Formula; Space group; System; Method; Lattice constant a [Å]; Lattice constant b [Å]; Lattice constant c [Å]; Mean distance from the doped site to its 4 nearest neighbours [Å]; Change in volume per atom [%]
ZnFePO₅; P1̄, #2; substitutional Sb on the P site, 1 in 4; PBEsol; 5.536; 5.537; 6.971; 1.896; 3.473